Computed values

TiNbPtSi₃ (titanium niobium platinum silicide) [Amm2]
functional: vdW-DF3-opt1
remark: doubtful: it includes the strain energy of another functional's geometry
energy of formation: -0.51 eV/atom

Mn₂RuInN (manganese ruthenium indium nitride) [P4/mmm]
functional: SevenNet-l3i5 (machine-learned potential)
bulk modulus: 260 GPa

tetrabromomethane [I4̄2m], at 1 GPa
functional: HISS+SOC
calculated band gap: 4.52 eV

Ba₂TcSe₄ (barium technetium selenide) [I4/mmm], (100) plane strained biaxially by +2.4%, remaining dimensions unchanged
functional: PET-OMAD-S (machine-learned potential)
energy relative to the unstrained cell: 11.40 meV/atom
mean in-plane stress, positive in tension: 2.599 GPa

TlH₂N [P2₁/m]
functional: HSE
calculated smallest direct gap: 1.869 eV

InGaS₃ (indium gallium sulfide) [Cmc2₁], under biaxial strain of -2.4% in the (010) plane
functional: SevenNet-l3i5+D3(BJ) (machine-learned potential)
volume: 21.6 Å³/atom

Mo₃PtB₄ (molybdenum platinum boride) [Pmmm], under uniaxial strain of +1.5% in the [100] direction, other dimensions fixed
functional: r²SCAN
calculated band gap: 0.00 eV

MoWIr₆Ge₈ (molybdenum tungsten iridium germanide) [R3], at 16 GPa
functional: revTPSS
calculated band gap: 0.00 eV

LaCuGe (lanthanum copper germanide) [P6̄m2], under biaxial strain of -0.75% in the (0001) plane
functional: WC
volume: 21.1 Å³/atom

Sr₄In₂P (strontium indium phosphide) [I4₁/amd]
functional: GGA-PBEsol
energy of formation: -0.51 eV/atom

LuMg2La [Fm-3m]
functional: r²SCAN
energy of formation: -0.10 eV/atom

Lu₂SiSe [R3̄m]
functional: MACE-MPA-0 (machine-learned potential)
bulk modulus: 72 GPa